Simulation summary

[DFT-LDA] orthorhombic Ti₂MoSi₆ (space group C222, no. 21), on the lattice of W2MoSi6: calculated band gap = 0.00 eV